{"formula": "Rh_i in amorphous Mo₂C", "case": "optimized from starting points in the largest free-volume pockets, avg. over sites", "xc": "r2SCAN", "remark": "a learned potential made the glass", "atoms-in-molecules (AIM) charge on Rh in its relaxed site [e]": -0.56, "V_Bader(Rh) at the energy minimum [Å³]": 15.8, "local magnetic moment of Rh in the relaxed position [μ_B]": 0.0, "minimum interatomic distance to Rh at its resting site [Å]": 2.15}
{"formula": "O-site F dopant in a-InGaZnO₄ (270 K/ps quench)", "case": "O site with bond lengths of 1.87, 1.98 Å (O–Zn) and 2.08, 2.22 Å (O–In) before defect formation, ε_F at the CBM, μ = ½E(F₂) and ½E(O₂)", "xc": "HSE06", "remark": "a learned potential made the glass; not checked against measurements; one site in one model; includes a lasting rearrangement of the glass", "ΔE_f (charge -1) [eV]": 0.84}